First-principles data

According to r2SCAN+D3(BJ), the As_Se defect (next to 2 Pt and 1 Sn) in SnPtSe4 in No. 12 (1-in-24 replacement) has a computed widest gap near the Fermi level of 0.569 eV and a computed gap between filled and empty levels of 0.000 eV. According to optB88-vdW, the neutral v_As defect in Ca2Rh3As in No. 166 (24 atoms/cell) has a density of states within about 0.4 eV of the Fermi level of 0.610 states/eV per atom. At the DFT-r2SCAN level, Co3Al4 in No. 160 shows a magnetic moment of 0.61 μB/atom. At the DFT (LDA) level, MgGeF4 in No. 1 shows a computed band gap of 4.51 eV.